SiH$_{2}$I$_{2}$ on α-quartz SiO$_{2}$(0001) with 9.7 geminal silanols per nm², associative (non-dissociative) adsorption at 0.70 nm⁻² by r2SCAN+rVV10 (remark: this method missed its lab check) → adsorption energy, defined as E(adsorbate/surface) − E(surface) − E(free adsorbate) -0.46 eV
amorphous InGaZnO4, Ga atom (with a share of the trapped electrons; neighbours O at 1.86, 1.88 and 1.97 Å; nearest metal Zn at 2.32 Å; 2.62 Å from the defect) at an O vacancy holding one H (charge -1; as H on metal; the missing O was bonded to 1 Ga and 2 Zn; nearest metals Zn at 1.9 Å, Ga at 2.0 Å, Zn at 2.1 Å, Ga at 2.6 Å and Zn at 2.9 Å) by LAK on r2SCAN geometries (remark: such values missed their lab check; a learned potential made the glass; metals trap two of the electrons, and in HSE06 such forms are almost never as stable as charge +1; includes a lasting rearrangement of the glass) → NQCC C_Q for Ga-71 -26.4 MHz, η$_{Q}$ 0.81